1. W at the Mo(110)/N-terminated wurtzite AlN(0001̄) coincidence interface, solute at its lowest-energy site, one per 0.84 nm², with AlN strained 1.4% and -0.6% to fit a 6:5 surface-cell match at 19.5° rotation: DFT-r2SCAN (remark: an idealized interface, with no sites tried inside the AlN) minimum W-Mo distance from the solute 2.64 Å, Bader charge of the W solute -0.12 e, μ_Hirshfeld(W solute) 0.00 Bohr magnetons, V_Vor(W solute) 15.5 Å³